Calculated properties

CoNiSi (space group Pnma) by r²SCAN -> density of states within about 0.4 eV of the Fermi energy 0.766 states/eV per atom
ZrTaSn$_2$S$_8$ (space group P2/m) by rVV10 -> density of states within about 0.4 eV of the Fermi energy 0.275 states/eV per atom
Ba$_7$Sr$_4$Ca (space group P$\bar{3}$m1) by PBEsol -> G$_H$ 6.28 GPa, Hill-averaged Young's modulus 15.72 GPa, elastic stiffness coefficient c$_{11}$ 23.73 GPa, elastic stiffness coefficient c$_{12}$ 6.02 GPa, elastic stiffness coefficient c$_{13}$ 2.36 GPa, elastic stiffness coefficient c$_{33}$ 26.33 GPa
Ga3Al4As7 (space group R3), neutral As-on-Al antisite (site 2 of 2), 28-atom cell, from the pure elements by MACE-MPA-0 (machine-learned potential) -> defect formation energy 1.85 eV
ordered Sn$_{0.5}$Si$_3$Ge$_{2.5}$C (space group P1), substitutional arsenic impurity at the germanium site (site 1 of 5), 1 in 10 by GFN1-xTB (tight binding) -> density of states within about 0.4 eV of the Fermi energy 0.137 states/eV per atom
La$_4$Ag$_3$Au (space group Pm) by SevenNet-l3i5 (machine-learned potential) -> B$_0$ 52 GPa
BaLa$_5$Sb$_6$(010) slab (space group C2/m), 6.9 Å film by PBEsol -> density of states within about 0.2 eV of the Fermi energy 0.783 states/eV per atom
Rb$_6$TeSF$_2$ (space group Fm$\bar{3}$m) by mBJ -> hole effective mass m$_h$* harmonically averaged over directions 2.117 m0
LaPdCuSn$_2$(010) slab (space group P2$_1$/m), 13.4 Å film by AM05 -> density of states within about 0.2 eV of the Fermi energy 0.578 states/eV per atom
Pd10Au2SbAs (space group I4/mmm) by SevenNet-l3i5 (machine-learned potential) -> G$_H$ 33.32 GPa, Hill-averaged Young's modulus 92.40 GPa, highest Gamma-point phonon wavenumber of the calculated cell 219.7 1/cm, ΔE$_{mix}$ vs. P4/mmm Pd$_5$AuAs and P4/mmm Pd$_5$AuSb 5.660 meV atom⁻¹, polycrystalline Poisson's ratio ν (Hill average) 0.387, longitudinal wave velocity of the polycrystalline aggregate 3.967 km/s
Hf$_5$MoRu$_4$(101) slab (space group P4/mmm), 12.6 Å film by r2SCAN+SOC (remark: doubtful: it includes the strain energy of another functional's geometry) -> γ$_{surf}$ 2.93 J/m^2
Pt$_3$Au (space group Pm$\bar{3}$m), substitutional cobalt impurity at the gold site, 1 in 8 by MACE-MPA-0 (machine-learned potential) -> ΔE$_{sub}$ -0.61 eV